DFT results

crystal, symmetry, functional, remark, result
ordered Sn0.5Ge0.5Te, #62, r2SCAN + spin-orbit coupling, "The undoped crystal's own electrons and holes change the coefficient by 10 μV/K or more up to 10¹⁸ per cm³ at 300 K, up to 10¹⁹ at 600 K and up to 10²⁰ at 900 K, and the second set's often at heavier doping and lower temperature too. Those values, of which some even have their sign reversed, hang on the gap, and on giving electrons and holes the same relaxation time. r2SCAN usually makes a gap too narrow. HSE06 gives these bands a gap of 0.47 eV", intrinsic thermopower at 300 K -122 μV K⁻¹; intrinsic thermopower at 600 K -101 μV K⁻¹; intrinsic thermopower at 900 K -105 μV K⁻¹
Sb2Se2S, #160, r2SCAN + spin-orbit coupling, "The undoped crystal's own electrons and holes change the coefficient by 10 μV/K or more up to 10¹⁸ per cm³ at 600 K and up to 10¹⁹ at 900 K, and the second set's often at heavier doping and lower temperature too. Those values hang on the gap, and on giving electrons and holes the same relaxation time. r2SCAN usually makes a gap too narrow. HSE06 gives these bands a gap of 0.55 eV", intrinsic thermopower at 600 K -19 μV K⁻¹; intrinsic thermopower at 900 K 3 μV K⁻¹
LiSbS2, #15, r2SCAN + spin-orbit coupling, "The undoped crystal's own electrons and holes change the coefficient by 10 μV/K or more up to 10¹⁸ per cm³ at 600 K and up to 10¹⁹ at 900 K, and the second set's often at heavier doping and lower temperature too. Those values hang on the gap, and on giving electrons and holes the same relaxation time. r2SCAN usually makes a gap too narrow. HSE06 gives these bands a gap of 0.92 eV", intrinsic thermopower at 300 K -16 μV K⁻¹
SrYCuSe2S, #63, r2SCAN + spin-orbit coupling, -, thermoelectric power of the undoped crystal parallel to the a axis at 600 K -448 μV K⁻¹; intrinsic Seebeck coefficient along the b axis at 600 K -364 μV K⁻¹; Seebeck tensor component Scc at 600 K without doping -327 μV K⁻¹
half-Heusler TaFeSb, F-43m, HSE06 + spin-orbit coupling, -, intrinsic thermopower at 900 K -147 μV K⁻¹
Ba2OTe, #129, r2SCAN + spin-orbit coupling, -, intrinsic thermopower at 900 K -525 μV K⁻¹
K2Ag4S3, C2/m, r2SCAN + spin-orbit coupling, "The undoped crystal's own electrons and holes change the coefficient by 10 μV/K or more up to 10¹⁹ per cm³ at 600 K and up to 10¹⁹ at 900 K, and the second set's often at heavier doping and lower temperature too. Those values hang on the gap, and on giving electrons and holes the same relaxation time. r2SCAN usually makes a gap too narrow. HSE06 gives these bands a gap of 0.88 eV", intrinsic thermopower at 900 K 9 μV K⁻¹
Cu2HgGeTe2S2, #42, HSE06 + spin-orbit coupling, -, thermoelectric power of the undoped crystal parallel to the a axis at 300 K -74 μV K⁻¹; thermoelectric power of the undoped crystal parallel to the a axis at 600 K -48 μV K⁻¹; thermoelectric power of the undoped crystal parallel to the a axis at 900 K -30 μV K⁻¹; intrinsic Seebeck coefficient along the b axis at 300 K -566 μV K⁻¹; intrinsic Seebeck coefficient along the b axis at 600 K -365 μV K⁻¹; intrinsic Seebeck coefficient along the b axis at 900 K -280 μV K⁻¹
BaAg2SiTe3S, #8, HSE06 + spin-orbit coupling, -, intrinsic thermopower at 600 K -1 μV K⁻¹
TiRhAs, F-43m, HSE06 + spin-orbit coupling, -, intrinsic thermopower at 900 K 395 μV K⁻¹
barium cadmium germanide BaCdGe, #194, r2SCAN + spin-orbit coupling, "The undoped crystal's own electrons and holes change the coefficient by 10 μV/K or more up to 10²⁰ per cm³ at 300 K, up to 10²⁰ at 600 K and up to 10²⁰ at 900 K, and the second set's often at heavier doping and lower temperature too. Those values, of which some even have their sign reversed, hang on the overlap, and on giving electrons and holes the same relaxation time. r2SCAN can close a real gap. HSE06 gives these bands no gap", intrinsic thermopower at 900 K -1 μV K⁻¹
Ag2TeSe2S, #9, HSE06 + spin-orbit coupling, -, "Seebeck coefficient α without doping (third most conductive axis, T = 600 K) -129 μV K⁻¹"
Ge7Si25, P1, r2SCAN + spin-orbit coupling, "The undoped crystal's own electrons and holes change the coefficient by 10 μV/K or more up to 10¹⁸ per cm³ at 600 K and up to 10¹⁹ at 900 K, and the second set's often at heavier doping and lower temperature too. Those values hang on the gap, and on giving electrons and holes the same relaxation time. r2SCAN usually makes a gap too narrow. HSE06 gives these bands a gap of 1.03 eV", "S (undoped, highest-σ direction, 300 K) 355 μV K⁻¹; 300 K undoped thermopower along the axis of second-highest σ -182 μV K⁻¹; 600 K undoped thermopower along the axis of second-highest σ -50 μV K⁻¹; 900 K undoped thermopower along the axis of second-highest σ 2 μV K⁻¹"
scandium rhodium silicide ScRhSi2, #62, HSE06 + spin-orbit coupling, -, thermoelectric power of the undoped crystal parallel to the a axis at 300 K -7 μV K⁻¹; thermoelectric power of the undoped crystal parallel to the a axis at 900 K -7 μV K⁻¹; intrinsic Seebeck coefficient along the b axis at 300 K 5 μV K⁻¹
ordered Bi2Te2.5S0.5, #8, HSE06 + spin-orbit coupling, -, intrinsic thermopower at 600 K -12 μV K⁻¹; intrinsic thermopower at 900 K -7 μV K⁻¹
strontium gold tin selenide SrAu2SnSe4, #23, HSE06 + spin-orbit coupling, -, intrinsic Seebeck coefficient along the b axis at 600 K -20 μV K⁻¹